DFT results

Crystal; Space group; Case; Theory; Remark; Result
Al2CuSr; R-3m; Eu substitutional on Sr (EuSr), 1 of 8 replaced; HISS; -; "DOS within ~0.4 eV of E_F 0.371 states/eV per atom; spin polarisation near the Fermi level -13.01 %; net spin magnetization integrated over the cell 10.95 μB; largest local magnetic moment (spin contribution) 7.148 μB"
AlMo2Nb2C3; P63/mmc; P substitutional on C (PC) (next to 3 Mo and 3 Nb), 4.17% P substitution; r2SCAN; -; DOS within ~0.4 eV of E_F 0.464 states/eV per atom
PdAuO2; P63/mmc; neutral Au-on-Pd antisite, 32-atom cell; v2-sregTM; -; DOS within ~0.4 eV of E_F 0.548 states/eV per atom
GeSi12C; R3m; -; GFN1-xTB (tight binding); -; DOS within ~0.4 eV of E_F 0.109 states/eV per atom
Co5Ge3; P63/mcm; Al substituting for Ge, 1 in 12; HISS; doubtful: the run may have ended in a false, metastable or unconverged electronic or spin state; "DOS within ~0.4 eV of E_F 0.124 states/eV per atom; spin polarisation near the Fermi level 37.94 %; net spin magnetization integrated over the cell 27.06 μB; largest local magnetic moment (spin contribution) 1.669 μB"
HfTiAsP; P63mc; neutral Ti interstitial, 32-atom cell; optB88-vdW; -; DOS within ~0.4 eV of E_F 0.420 states/eV per atom
Ag2CuAl9; P-3; neutral Ag interstitial, 36-atom cell; PBEsol; -; DOS within ~0.4 eV of E_F 0.347 states/eV per atom
Zn4AgBa2Ge3; P-4m2; neutral Zn vacancy (VZn) (site 1 of 3), 40-atom supercell; PBEsol; -; DOS within ~0.4 eV of E_F 0.382 states/eV per atom